Au4K16TeCl11 (I4/mmm); DFT (r2SCAN); maximum site-projected spin moment: 0.683 μB
In5NP2As2 (Cm), (010)-oriented surface, 6.1 Å film; DFT (PBEsol); γ_surf: 0.7 J m-2
CaYIr2Ga (Imm2), (010) surface, 8.6 Å film; DFT (LDA); computed band-gap energy: 0.0 eV
Hf5Ge3 (P63/mcm), silver substituting for hafnium (Ag_Hf) (8-fold site), 1 in 20; vdW-DF (remark: doubtful: it includes the strain energy of another functional's geometry); ΔE_sub: 1.7 eV